Relaxed structures from a DFT study of interstitial O near the interface of SiO2 on the polar faces of 4H-SiC (model 3)

They can include metastable forms and reference structures, such as a clean host or a free molecule. Learned potentials proposed many of the starting structures, and made any amorphous part.

A periodic cell (C91H8O63Si119, charge +1, net moment 1 μB), relaxed in r2SCAN:
281
Lattice="11.0972 0 0 -0.4268 11.089 0 -0.2774 0.1456 26.3739" pbc="T T T"
C 4.124 4.493 0.59
C 3.272 7.481 0.576
C 0.038 0.049 0.733
C 8.03 0.784 0.658
C 5.029 1.522 0.683
C 1.959 2.18 0.736
C 10.129 3.008 0.713
C 7.136 3.762 0.66
C 1.154 5.217 0.729
C 6.312 6.706 0.744
C 5.507 9.642 0.662
C 9.297 5.963 0.779
C 0.332 8.169 0.776
C 8.508 8.98 0.807
C 2.415 10.406 0.828
Si 3.716 2.749 1.215
Si 2.866 5.735 1.246
Si 9.771 1.258 1.255
Si 6.738 2.025 1.29
Si 0.726 3.494 1.316
Si 8.848 4.238 1.303
Si 5.85 4.978 1.285
Si -0.105 6.452 1.348
Si 8.028 7.201 1.324
Si 5.011 7.937 1.282
Si 4.189 10.881 1.264
Si 2.028 8.653 1.357
Si 10.228 9.442 1.387
Si 7.171 10.181 1.353
Si 1.624 0.54 1.603
C 9.729 1.271 3.186
C 6.727 2.017 3.185
C 3.724 2.756 3.15
C 0.747 3.493 3.215
C 8.855 4.231 3.202
C 5.86 4.975 3.18
C 2.885 5.724 3.164
C -0.097 6.454 3.236
C 8.016 7.211 3.215
C 5.01 7.936 3.185
C 2.04 8.66 3.248
C 7.165 10.158 3.229
C 4.17 10.883 3.185
C 10.176 9.42 3.269
C 1.615 0.538 3.396
Si 6.301 0.294 3.831
Si 8.439 2.504 3.818
Si 5.438 3.251 3.801
Si 2.46 3.995 3.809
Si 10.565 4.731 3.841
Si 7.577 5.47 3.818
Si 4.585 6.21 3.813
Si 6.724 8.427 3.831
Si 3.744 9.163 3.843
Si 3.346 1.043 3.866
Si 0.311 1.787 3.887
Si 1.611 6.938 3.852
Si 9.726 7.69 3.859
Si 0.768 9.879 3.925
Si 8.879 10.647 3.854
C 6.303 0.289 5.732
C 8.438 2.506 5.725
C 5.445 3.25 5.71
C 2.465 3.992 5.721
C 10.572 4.733 5.741
C 7.579 5.469 5.723
C 4.589 6.21 5.718
C 6.723 8.422 5.733
C 3.743 9.167 5.746
C 3.332 1.039 5.759
C 0.321 1.78 5.774
C 1.613 6.943 5.752
C 9.72 7.687 5.756
C 0.763 9.892 5.803
C 8.87 10.641 5.753
Si 6.726 2.017 6.335
Si 8.864 4.237 6.34
Si 5.868 4.977 6.333
Si 1.614 0.544 6.382
Si 9.713 1.277 6.368
Si 3.745 2.766 6.353
Si 0.758 3.507 6.364
Si 2.89 5.714 6.357
Si -0.094 6.457 6.37
Si 8.009 7.194 6.352
Si 5.017 7.929 6.356
Si 2.044 8.662 6.392
Si 10.145 9.406 6.391
Si 7.158 10.144 6.356
Si 4.175 10.888 6.368
C 6.724 2.014 8.229
C 3.739 2.763 8.248
C 8.871 4.241 8.232
C 5.867 4.977 8.232
C 8.015 7.195 8.247
C 1.61 0.543 8.28
C 9.716 1.272 8.255
C 0.762 3.507 8.26
C 2.887 5.716 8.257
C -0.088 6.466 8.269
C 5.014 7.925 8.255
C 2.04 8.667 8.288
C 10.147 9.409 8.287
C 7.159 10.136 8.254
C 4.168 10.885 8.26
Si 7.158 3.745 8.827
Si 8.005 0.777 8.856
Si 5.013 1.527 8.863
Si 2.037 2.272 8.889
Si 10.148 2.998 8.858
Si 4.156 4.485 8.872
Si 1.184 5.232 8.895
Si 9.303 5.971 8.868
Si 6.31 6.703 8.858
Si 3.309 7.431 8.909
Si 0.334 8.188 8.928
Si 8.446 8.911 8.904
Si 5.448 9.648 8.875
Si 2.463 10.393 8.901
Si 10.568 11.133 8.904
C 7.997 0.769 10.749
C 10.145 2.988 10.746
C 7.161 3.749 10.708
C 5.007 1.529 10.767
C 2.03 2.274 10.801
C 4.149 4.484 10.781
C 1.18 5.235 10.802
C 9.32 5.975 10.762
C 6.318 6.706 10.752
C 3.301 7.425 10.828
C 8.456 8.904 10.825
C 5.446 9.64 10.768
C 2.463 10.397 10.803
C -0.532 11.136 10.815
C 0.341 8.203 10.854
Si 6.727 2.027 11.304
Si 8.881 4.244 11.305
Si 5.877 4.98 11.3
Si 1.609 0.542 11.418
Si 9.689 1.271 11.383
Si 3.734 2.764 11.405
Si 0.737 3.512 11.392
Si -0.081 6.475 11.448
Si 8.029 7.162 11.416
Si 5.021 7.912 11.389
Si 7.153 10.129 11.387
Si 4.176 10.878 11.389
Si 2.871 5.7 11.469
Si 2.052 8.689 11.485
Si 10.154 9.427 11.5
C 8.895 4.242 13.146
C 6.74 2.033 13.187
C 5.863 4.983 13.162
C 1.61 0.573 13.304
C 9.654 1.261 13.301
C 0.704 3.514 13.274
C 8.033 7.119 13.344
C 5.029 7.876 13.268
C 7.141 10.111 13.267
C 4.199 10.881 13.277
C 3.737 2.76 13.393
C 2.865 5.673 13.441
C -0.059 6.486 13.364
C 2.086 8.717 13.427
C 10.16 9.451 13.47
Si 5.49 3.277 13.694
Si 6.323 0.315 13.815
Si 0.265 1.783 13.822
Si 8.432 2.572 13.767
Si 6.738 8.352 13.849
Si 3.347 0.996 13.907
Si 10.53 4.768 13.886
Si 7.567 5.325 13.856
Si 4.618 6.152 13.893
Si 2.364 3.921 14.033
Si 1.644 6.996 14.039
Si 9.727 7.681 14.009
Si 3.856 9.156 13.972
Si 8.787 10.639 13.996
Si 0.81 9.982 14.067
O 6.442 0.528 15.424
O 0.084 1.856 15.428
O 8.115 3.043 15.395
C 7.388 4.159 15.429
O 3.414 0.853 15.529
O 10.262 4.877 15.511
O 4.868 5.932 15.495
H 9.698 7.643 15.49
O 6.704 8.229 15.472
O 4.234 9.14 15.6
O 8.467 10.688 15.625
O 2.047 3.616 15.658
O 1.738 7.187 15.676
O 1.021 10.24 15.706
H 6.964 4.353 16.409
Si 0.998 2.634 16.511
Si 5.555 8.736 16.506
Si 7.128 11.089 16.482
Si 2.402 0.163 16.598
Si 10.514 4.882 17.112
Si 4.691 6.051 17.098
Si 1.843 6.759 17.239
O 1.692 1.438 17.327
O 6.325 9.922 17.292
O 7.938 1.155 17.509
O -0.02 3.412 17.49
O 0.595 5.849 17.543
O 3.156 5.869 17.48
O 5.199 7.533 17.52
O 5.485 4.864 17.825
O 2.732 10.531 17.809
O 9.309 5.492 18.008
O 1.818 7.866 18.409
Si 7.604 1.662 18.985
O 7.025 3.172 18.976
Si 5.717 4.087 19.231
Si 9.617 6.257 19.445
O 10.504 7.634 19.421
Si 2.584 10.522 19.43
O 4.463 3.157 19.641
O 6.527 0.682 19.709
Si 0.902 8.216 19.72
O 8.992 1.638 19.811
O 1.154 9.827 19.83
O 3.837 9.606 19.915
O 8.165 6.665 20.001
O 3.064 0.929 20.062
O 10.403 5.143 20.34
O 5.984 5.199 20.366
O 5.873 7.857 20.503
Si 3.84 2.164 20.777
Si 6.769 6.547 20.798
Si 4.776 8.923 21.044
O 1.356 7.613 21.162
Si 6.276 0.591 21.323
Si 9.045 1.7 21.42
O 5.017 1.528 21.693
O 2.909 3.036 21.758
Si 10.35 4.495 21.823
O 5.582 10.145 21.761
O 9.395 3.198 21.873
O 10.127 0.663 22.007
O 7.598 1.228 22.006
O 3.809 8.119 22.046
O 2.791 5.689 22.086
Si 2.464 7.265 22.295
O 0.688 4.139 22.443
O 7.111 6.397 22.376
Si 2.29 4.246 22.625
O 9.655 5.599 22.756
O 8.737 9.631 23.248
Si 8.266 6.002 23.428
Si 9.503 11.049 23.441
O 2.009 7.59 23.854
O -0.123 11.004 24.105
O 2.708 4.184 24.205
O 8.665 7.275 24.321
Si 8.055 8.739 24.415
O 9.036 0.828 24.463
O 7.794 4.893 24.476
O 6.448 8.612 24.512
O 5.29 4.144 24.591
O 7.136 2.422 24.654
O 4.078 6.407 24.745
O 3.955 9.112 24.675
O 5.961 11.099 24.652
Si 3.165 7.73 25.038
Si 3.922 4.823 25.094
Si 7.593 0.986 25.178
Si 6.767 3.876 25.178
Si 5.383 9.671 25.177
Si 0.826 0.385 25.549
O 1.365 1.96 25.69
O 8.536 9.443 25.782
O 1.749 10.541 25.777
H 4.76 1.649 25.958
H 9.884 3.177 25.988
H 0.824 5.357 26.003
H 6.052 6.851 26.022
H 9.055 6.123 26.064
H 0.055 8.326 26.051

A periodic cell (C91H8O63Si119, charge +1, net moment 1 μB), relaxed in r2SCAN:
281
Lattice="11.0972 0 0 -0.4268 11.089 0 -0.2774 0.1456 26.3739" pbc="T T T"
C 4.121 4.492 0.589
C 3.27 7.481 0.577
C 0.035 0.048 0.737
C 8.028 0.783 0.66
C 5.026 1.52 0.685
C 1.956 2.179 0.738
C 10.126 3.007 0.715
C 7.133 3.76 0.662
C 1.151 5.216 0.73
C 6.308 6.704 0.747
C 5.505 9.64 0.664
C 9.294 5.962 0.78
C 0.33 8.168 0.778
C 8.505 8.978 0.808
C 2.413 10.405 0.832
Si 3.713 2.748 1.216
Si 2.863 5.734 1.247
Si 9.768 1.258 1.257
Si 6.735 2.023 1.292
Si 0.723 3.493 1.319
Si 8.845 4.237 1.305
Si 5.847 4.976 1.286
Si 8.025 7.199 1.327
Si 5.008 7.936 1.284
Si 4.187 10.879 1.267
Si -0.108 6.451 1.351
Si 2.026 8.652 1.359
Si 10.225 9.441 1.389
Si 7.169 10.179 1.354
Si 1.622 0.539 1.606
C 9.725 1.27 3.188
C 6.723 2.016 3.187
C 3.719 2.755 3.152
C 0.743 3.492 3.217
C 8.85 4.23 3.204
C 5.855 4.974 3.182
C 2.881 5.723 3.166
C -0.101 6.453 3.239
C 8.011 7.21 3.218
C 5.006 7.934 3.187
C 7.161 10.157 3.231
C 4.166 10.882 3.188
C 2.037 8.658 3.25
C 10.172 9.418 3.271
C 1.611 0.537 3.399
Si 6.297 0.293 3.833
Si 8.435 2.503 3.82
Si 5.433 3.25 3.803
Si 2.455 3.994 3.811
Si 10.56 4.729 3.843
Si 7.572 5.469 3.821
Si 4.58 6.208 3.816
Si 6.719 8.426 3.834
Si 3.74 9.162 3.846
Si 3.342 1.042 3.869
Si 0.306 1.786 3.889
Si 1.607 6.936 3.855
Si 9.721 7.688 3.862
Si 0.764 9.878 3.926
Si 8.875 10.646 3.856
C 6.298 0.289 5.734
C 8.431 2.505 5.727
C 5.439 3.249 5.712
C 2.459 3.991 5.724
C 10.565 4.732 5.743
C 7.573 5.468 5.726
C 4.584 6.208 5.722
C 6.718 8.421 5.736
C 3.738 9.165 5.75
C 3.327 1.038 5.762
C 0.315 1.779 5.775
C 1.609 6.941 5.755
C 9.714 7.685 5.759
C 0.758 9.89 5.803
C 8.865 10.64 5.755
Si 6.72 2.017 6.338
Si 8.857 4.236 6.343
Si 5.863 4.976 6.338
Si 1.608 0.542 6.382
Si 9.707 1.277 6.369
Si 3.74 2.766 6.358
Si 0.751 3.507 6.364
Si 2.885 5.711 6.362
Si -0.1 6.456 6.372
Si 8.002 7.192 6.356
Si 5.012 7.927 6.361
Si 2.039 8.66 6.393
Si 10.14 9.405 6.391
Si 7.152 10.144 6.357
Si 4.169 10.887 6.371
C 6.716 2.015 8.232
C 8.862 4.24 8.237
C 5.861 4.974 8.236
C 1.602 0.54 8.278
C 9.707 1.272 8.257
C 3.732 2.763 8.254
C 0.753 3.507 8.258
C 2.883 5.713 8.262
C -0.093 6.465 8.271
C 8.007 7.194 8.254
C 5.009 7.921 8.26
C 2.034 8.665 8.29
C 10.141 9.408 8.287
C 7.151 10.137 8.255
C 4.162 10.884 8.263
Si 7.148 3.744 8.837
Si 7.995 0.779 8.86
Si 5.006 1.527 8.87
Si 2.026 2.27 8.886
Si 10.139 2.999 8.856
Si 4.155 4.484 8.885
Si 1.179 5.23 8.896
Si 9.298 5.97 8.868
Si 6.301 6.696 8.869
Si 3.303 7.429 8.913
Si 0.328 8.188 8.928
Si 8.439 8.913 8.9
Si 5.441 9.647 8.877
Si 2.456 10.392 8.902
Si 10.56 11.133 8.901
C 10.135 2.989 10.747
C 7.155 3.746 10.722
C 7.982 0.774 10.752
C 4.996 1.528 10.773
C 2.014 2.272 10.785
C 4.149 4.481 10.797
C 1.175 5.233 10.803
C 9.316 5.975 10.767
C 6.309 6.691 10.767
C 3.294 7.424 10.83
C 8.45 8.911 10.818
C 5.439 9.638 10.769
C 2.454 10.397 10.805
C 10.553 11.136 10.814
C 0.335 8.203 10.855
Si 6.71 2.028 11.329
Si 8.873 4.243 11.301
Si 1.597 0.545 11.412
Si 9.675 1.271 11.374
Si 3.711 2.757 11.413
Si 0.731 3.509 11.386
Si 5.875 4.963 11.351
Si -0.081 6.475 11.448
Si 8.023 7.174 11.395
Si 5.014 7.909 11.391
Si 7.143 10.133 11.383
Si 4.169 10.877 11.392
Si 2.869 5.696 11.472
Si 2.048 8.688 11.488
Si 10.148 9.428 11.495
C 6.704 2.041 13.212
C 8.888 4.248 13.165
C 5.872 4.939 13.233
C 1.588 0.568 13.299
C 9.635 1.267 13.305
C 3.687 2.745 13.325
C 0.688 3.514 13.269
C 8.037 7.152 13.319
C 5.025 7.874 13.266
C 7.133 10.114 13.263
C 4.19 10.878 13.281
C 2.865 5.666 13.439
C -0.058 6.489 13.369
C 2.082 8.714 13.432
C 10.155 9.455 13.465
Si 8.389 2.569 13.716
Si 6.314 0.317 13.821
Si 0.252 1.785 13.821
Si 7.58 5.405 13.782
Si 6.727 8.365 13.842
Si 3.326 1.003 13.886
Si 5.401 3.233 13.874
Si 10.54 4.772 13.891
Si 4.621 6.148 13.901
Si 2.358 3.904 14.014
Si 1.655 6.991 14.046
Si 9.731 7.692 14.004
Si 3.855 9.155 13.979
Si 8.778 10.636 13.993
Si 0.805 9.982 14.065
O 6.454 0.513 15.431
O 0.062 1.865 15.427
H 5.428 3.243 15.351
O 3.402 0.862 15.511
O 8.018 3.252 15.512
O 10.26 4.883 15.521
O 4.851 5.984 15.501
H 9.681 7.644 15.484
O 6.716 8.231 15.463
O 2.039 3.61 15.644
C 7.692 4.425 15.559
O 4.247 9.134 15.607
O 8.477 10.674 15.623
O 1.767 7.173 15.683
O 1.02 10.238 15.704
Si 0.996 2.631 16.504
Si 5.57 8.724 16.51
Si 7.139 11.072 16.484
Si 2.406 0.165 16.587
Si 10.543 4.894 17.126
Si 4.73 6.042 17.104
Si 1.887 6.753 17.249
O 1.684 1.433 17.318
O 6.344 9.909 17.299
O 7.959 1.159 17.487
O -0.019 3.412 17.489
O 0.64 5.837 17.548
O 3.197 5.867 17.513
O 5.237 7.525 17.535
O 5.543 4.841 17.779
O 2.751 10.541 17.795
O 9.342 5.518 18.012
O 1.845 7.871 18.407
Si 7.637 1.654 18.973
O 7.078 3.169 18.986
Si 5.764 4.086 19.196
Si 9.639 6.284 19.45
O 10.527 7.657 19.41
Si 2.61 10.536 19.416
O 4.505 3.16 19.611
O 6.554 0.676 19.693
Si 0.927 8.232 19.714
O 9.028 1.604 19.794
O 1.179 9.842 19.819
O 3.859 9.617 19.904
O 3.091 0.944 20.042
O 8.19 6.694 20.005
O 6.013 5.211 20.324
O 10.426 5.172 20.344
O 5.886 7.862 20.51
Si 3.873 2.181 20.752
Si 6.787 6.552 20.788
Si 4.791 8.933 21.04
O 1.37 7.629 21.158
Si 6.298 0.597 21.308
Si 9.073 1.692 21.402
O 5.043 1.541 21.672
O 2.943 3.059 21.73
O 9.424 3.194 21.836
Si 10.37 4.497 21.815
O 5.599 10.155 21.755
O 10.145 0.658 22.011
O 7.621 1.234 21.989
O 3.818 8.138 22.044
O 2.807 5.704 22.08
Si 2.476 7.278 22.292
O 0.711 4.139 22.425
O 7.121 6.376 22.365
Si 2.312 4.255 22.608
O 9.666 5.579 22.766
O 8.733 9.632 23.248
Si 8.273 5.992 23.425
Si 9.504 11.047 23.444
O 2.014 7.596 23.85
O -0.124 10.996 24.112
O 2.719 4.183 24.191
O 8.667 7.272 24.31
Si 8.054 8.734 24.414
O 9.036 0.828 24.464
O 7.799 4.891 24.482
O 6.447 8.607 24.514
O 5.294 4.148 24.592
O 7.135 2.42 24.654
O 4.078 6.409 24.748
O 3.956 9.113 24.677
O 5.964 11.095 24.653
Si 3.165 7.732 25.04
Si 3.924 4.824 25.092
Si 7.594 0.985 25.179
Si 6.768 3.874 25.18
Si 5.384 9.669 25.179
Si 0.824 0.383 25.553
O 1.362 1.959 25.692
O 8.536 9.436 25.783
O 1.748 10.54 25.781
H 4.757 1.647 25.959
H 9.882 3.177 25.99
H 0.82 5.355 26.005
H 6.049 6.85 26.025
H 9.051 6.123 26.065
H 0.053 8.325 26.054

A periodic cell (C91H8O63Si119, charge -2), relaxed in r2SCAN:
281
Lattice="11.0972 0 0 -0.4268 11.089 0 -0.2774 0.1456 26.3739" pbc="T T T"
C 4.112 4.505 0.597
C 3.262 7.491 0.573
C 0.027 0.059 0.736
C 8.019 0.796 0.661
C 5.016 1.533 0.687
C 1.948 2.193 0.736
C 10.118 3.019 0.716
C 7.12 3.771 0.671
C 1.145 5.228 0.731
C 6.302 6.716 0.746
C 5.497 9.65 0.664
C 9.287 5.973 0.782
C 0.321 8.18 0.778
C 8.497 8.992 0.811
C 2.404 10.418 0.828
Si 3.703 2.76 1.224
Si 9.76 1.27 1.268
Si 6.725 2.031 1.307
Si 0.716 3.505 1.328
Si 8.838 4.248 1.316
Si 5.836 4.993 1.302
Si 2.857 5.747 1.261
Si 8.018 7.211 1.332
Si 5 7.945 1.293
Si 4.18 10.89 1.277
Si -0.114 6.461 1.36
Si 2.02 8.663 1.364
Si 10.218 9.453 1.399
Si 7.16 10.193 1.365
Si 1.614 0.554 1.609
C 9.721 1.282 3.189
C 6.719 2.027 3.189
C 3.715 2.767 3.15
C 0.739 3.503 3.217
C 8.846 4.242 3.204
C 5.85 4.985 3.186
C 2.876 5.736 3.169
C -0.105 6.464 3.239
C 8.008 7.221 3.215
C 5.002 7.946 3.188
C 2.034 8.668 3.246
C 7.157 10.168 3.232
C 4.162 10.893 3.185
C 10.17 9.431 3.27
C 1.608 0.549 3.396
Si 6.293 0.305 3.841
Si 8.431 2.515 3.831
Si 5.431 3.26 3.817
Si 2.452 4.005 3.821
Si 7.569 5.477 3.832
Si 4.577 6.22 3.825
Si 6.717 8.437 3.843
Si 3.342 1.053 3.877
Si 0.304 1.798 3.897
Si 10.557 4.74 3.852
Si 1.603 6.948 3.864
Si 9.719 7.698 3.871
Si 3.737 9.175 3.852
Si 0.765 9.889 3.933
Si 8.872 10.658 3.864
C 6.301 0.3 5.731
C 8.436 2.514 5.726
C 5.442 3.26 5.712
C 2.462 4.001 5.723
C 10.568 4.74 5.744
C 7.576 5.479 5.725
C 4.587 6.219 5.721
C 6.722 8.431 5.734
C 3.741 9.177 5.747
C 3.333 1.049 5.759
C 0.32 1.789 5.774
C 1.61 6.952 5.754
C 9.717 7.694 5.756
C 0.763 9.902 5.799
C 8.869 10.651 5.752
Si 1.616 0.553 6.393
Si 9.712 1.288 6.383
Si 6.723 2.029 6.353
Si 3.743 2.776 6.372
Si 0.756 3.516 6.381
Si 8.859 4.245 6.359
Si 5.866 4.985 6.353
Si 2.887 5.721 6.374
Si -0.098 6.465 6.387
Si 8.007 7.202 6.369
Si 5.015 7.939 6.37
Si 2.042 8.672 6.404
Si 10.145 9.414 6.398
Si 7.155 10.154 6.367
Si 4.174 10.899 6.384
C 6.72 2.027 8.232
C 8.865 4.249 8.236
C 5.864 4.985 8.236
C 8.013 7.204 8.25
C 7.156 10.148 8.247
C 1.613 0.552 8.273
C 9.714 1.283 8.255
C 3.736 2.773 8.252
C 0.758 3.515 8.262
C 2.883 5.724 8.259
C -0.094 6.472 8.274
C 5.011 7.935 8.254
C 2.038 8.674 8.288
C 10.149 9.416 8.276
C 4.168 10.899 8.263
Si 10.999 0.051 8.906
Si 8 0.791 8.873
Si 5.012 1.543 8.896
Si 2.035 2.281 8.912
Si 10.142 3.012 8.882
Si 7.154 3.754 8.862
Si 4.155 4.492 8.9
Si 1.181 5.238 8.912
Si 9.295 5.974 8.896
Si 6.305 6.711 8.877
Si 3.308 7.438 8.923
Si 0.33 8.194 8.939
Si 8.446 8.926 8.91
Si 5.447 9.66 8.887
Si 2.464 10.402 8.912
C 7.995 0.784 10.742
C 7.158 3.758 10.726
C 6.31 6.714 10.747
C 5.008 1.546 10.781
C 2.034 2.285 10.799
C 10.138 3.002 10.756
C 4.146 4.494 10.786
C 1.175 5.241 10.804
C 9.307 5.973 10.778
C 3.298 7.434 10.827
C 8.459 8.923 10.801
C 5.445 9.653 10.765
C 2.467 10.403 10.801
C -0.518 11.136 10.788
C 0.338 8.204 10.853
Si 1.613 0.555 11.417
Si 9.698 1.267 11.374
Si 6.731 2.044 11.376
Si 0.733 3.514 11.408
Si 8.863 4.24 11.386
Si 5.874 4.984 11.357
Si 8.02 7.181 11.419
Si 5.025 7.921 11.396
Si 7.157 10.15 11.387
Si 4.182 10.899 11.403
Si 3.745 2.781 11.474
Si 2.871 5.7 11.481
Si -0.094 6.471 11.463
Si 2.053 8.694 11.491
Si 10.153 9.437 11.494
C 9.693 1.234 13.225
C 6.748 2.038 13.214
C 8.878 4.237 13.231
C 5.859 4.994 13.158
C 1.625 0.572 13.296
C 0.705 3.518 13.282
C 8.032 7.162 13.293
C 5.026 7.896 13.264
C 7.143 10.127 13.256
C 4.197 10.891 13.282
C 3.753 2.78 13.392
C 2.855 5.681 13.436
C -0.07 6.487 13.37
C 2.087 8.716 13.431
C 10.169 9.45 13.459
Si 6.327 0.349 13.8
Si 0.263 1.775 13.792
Si 6.748 8.368 13.819
Si 3.362 1.039 13.895
Si 8.439 2.521 13.856
Si 10.51 4.762 13.894
Si 4.628 6.15 13.874
Si 5.605 3.34 14.03
Si 2.383 3.907 14.022
Si 7.522 5.355 13.956
Si 1.633 6.988 14.031
Si 9.702 7.683 13.984
Si 3.863 9.17 13.97
Si 0.812 9.989 14.049
Si 8.8 10.657 13.959
H 8.627 2.333 15.3
O 6.418 0.487 15.427
O 0.117 1.827 15.409
C 6.968 4.08 15.352
O 6.712 8.261 15.449
O 3.407 0.861 15.528
O 10.287 4.87 15.531
O 4.759 6.034 15.503
H 9.664 7.641 15.468
O 4.232 9.15 15.609
O 8.483 10.698 15.603
O 2.039 3.633 15.668
O 1.693 7.169 15.681
O 1.017 10.237 15.703
Si 7.139 11.094 16.449
Si 0.995 2.636 16.489
O 7.349 3.814 16.464
Si 5.572 8.751 16.487
Si 2.39 0.175 16.575
Si 10.496 4.862 17.119
Si 4.678 6.091 17.099
Si 1.811 6.754 17.235
O 1.684 1.443 17.331
O 6.36 9.922 17.293
O 7.928 1.159 17.503
O -0.03 3.39 17.496
O 3.147 5.931 17.541
O 5.221 7.564 17.532
O 0.585 5.825 17.592
O 2.709 10.543 17.811
O 5.432 4.919 17.886
O 9.315 5.487 18.049
O 1.757 7.896 18.389
Si 7.579 1.668 18.964
O 6.985 3.16 19.111
Si 5.689 4.11 19.241
Si 2.562 10.533 19.418
Si 9.613 6.258 19.457
O 10.473 7.654 19.465
O 6.521 0.658 19.7
O 4.417 3.189 19.661
Si 0.88 8.232 19.714
O 8.973 1.624 19.801
O 3.807 9.608 19.924
O 1.135 9.842 19.85
O 8.163 6.654 20.038
O 3.048 0.931 20.079
O 5.959 5.202 20.413
O 10.411 5.169 20.383
O 5.873 7.871 20.511
Si 3.823 2.175 20.778
Si 6.754 6.548 20.806
Si 4.762 8.927 21.035
O 1.354 7.625 21.158
Si 6.261 0.593 21.305
Si 9.023 1.698 21.401
O 5.011 1.54 21.685
O 2.89 3.023 21.789
Si 10.332 4.492 21.842
O 5.554 10.152 21.764
O 9.378 3.193 21.866
O 10.113 0.673 22.006
O 7.584 1.219 22.003
O 3.811 8.104 22.043
O 2.761 5.683 22.092
Si 2.455 7.266 22.29
O 7.094 6.423 22.393
O 0.666 4.127 22.474
Si 2.27 4.241 22.641
O 9.63 5.572 22.797
O 8.726 9.644 23.25
Si 8.241 6.015 23.443
Si 9.488 11.066 23.443
O 2.005 7.598 23.85
O -0.139 11.021 24.108
O 2.689 4.194 24.22
O 8.663 7.293 24.32
Si 8.045 8.754 24.421
O 9.018 0.84 24.462
O 7.747 4.926 24.501
O 6.439 8.626 24.511
O 5.264 4.132 24.6
O 7.135 2.44 24.657
O 4.067 6.409 24.742
O 3.95 9.117 24.67
O 5.948 11.112 24.657
Si 3.158 7.736 25.044
Si 3.907 4.828 25.111
Si 7.58 1 25.189
Si 6.742 3.884 25.199
Si 5.372 9.681 25.188
Si 0.81 0.397 25.559
O 1.346 1.972 25.686
O 8.522 9.46 25.784
O 1.736 10.556 25.773
H 4.747 1.661 25.962
H 9.873 3.188 25.991
H 0.815 5.369 26.006
H 6.042 6.858 26.025
H 9.049 6.13 26.068
H 0.042 8.338 26.054
